According to r²SCAN, Li2PtAl (space group F-43m) has an elastic constant (C11) of 118 GPa, an elastic constant (C12) of 78.3 GPa and an elastic constant (C44) of 64.9 GPa.